DFT results

At the r2SCAN meta-GGA level, AcTlSi in Imma shows a heat of formation of -0.46 eV atom⁻¹.

According to r2SCAN meta-GGA, KVO3·H2O in Pnma has an electron self-trapping energy of 1.01 eV, a depth of the electron polaron state below the conduction band minimum of 2.15 eV and a V-centered electron polaron level depth of 2.15 eV.